Calculated properties

LiInO2 (space group I41/amd); HSE06; calculated direct band gap: 4.15 eV; density: 5.84 g/cm^3; decomposition energy ΔEd (compound minus competing phases): -36 meV atom⁻¹
Rb3TaO4 (space group Pnma); HSE06; calculated direct band gap: 5.28 eV
RbUCl6 (space group No. 148); HSE06; calculated direct band gap: 3.73 eV
RbSbF4 (space group No. 11); r2SCAN; calculated direct band gap: 4.78 eV